Computed values

| formula | space group | system | method | result |
|---|---|---|---|---|
| Ba2AgSi | R3m | - | DFT (PBEsol) | lowest optical phonon at the zone centre (negative if imaginary) 61.04 cm⁻¹ |
| Sb4Te4I3Cl | Cm | - | r2SCAN+D3(BJ) | formation energy -0.41 eV/atom |
| ordered YSb0.2P0.8 | Immm | - | SevenNet-0 (machine-learned potential) | volume 24.3 Å³/atom |
| ordered Cd0.25Zn0.75Se | R3m | +1.2% isotropic strain within the (11-20) plane | Stillinger-Weber (force field) | volume 24.3 Å³/atom |